First-principles data

PET-OMAD-S (machine-learned potential) gives ordered CdS0.2Se0.8 [R3m] a shear modulus (Hill average) of 14.81 GPa, a Young's modulus (Hill average) of 40.62 GPa, an elastic constant C11 of 77.18 GPa, an elastic constant C12 of 42.51 GPa, an elastic constant C13 of 37.77 GPa and an elastic constant C33 of 82.84 GPa.
HSE06 gives KSr2InBr6 [R3] a calculated band gap of 4.47 eV.
r2SCAN predicts that Pb4ZnCuO6 [C2/m] has a formation energy of -1.00 eV per atom.
MS-PBEl predicts that Ta2GaC MAX phase [P63/mmc] has a volume of 14.1 Å³ per atom.
HSE06 predicts that Rb2K2Ag2AsP [Pm] has a calculated band gap of 1.80 eV.
optPBE-vdW gives LuBiO2 [R-3m] a volume of 18.1 Å³ per atom.
r2SCAN predicts that HfPbGe2O8 [Cmm2] has a lowest optical phonon at the zone centre (negative if imaginary) of 92.98 cm⁻¹, a mean lattice thermal conductivity at 300 K of 10.29 W/(m K) and a mean lattice thermal conductivity at 300 K with a single isotope of each element of 10.38 W/(m K).
LDA predicts that silver thiophosphate [Pmn21] has a formation energy of -0.27 eV per atom.
HSE06 predicts that VAu3 [Pm-3m] has a volume of 17.5 Å³ per atom.
PBEsol gives CoNi3Al8 [Pm-3m] a formation energy of -0.40 eV per atom.
r2SCAN predicts that Fe6Sn3Si2Ge [Immm] has a volume of 12.8 Å³ per atom.
MACE-MPA-0 (machine-learned potential) predicts that Sc4HfTiIn6 [I4/mmm] has a shear modulus (Hill average) of 42.90 GPa, a Young's modulus (Hill average) of 108.2 GPa, a highest zone-centre vibration of the computed cell of 214.7 cm⁻¹, an energy of mixing from Sc2HfIn3 and Sc2TiIn3 in the P4/mmm structure of 2.003 meV/atom, a Poisson's ratio (Hill average) of 0.262 and a longitudinal speed of sound in a polycrystal of 4.369 km/s.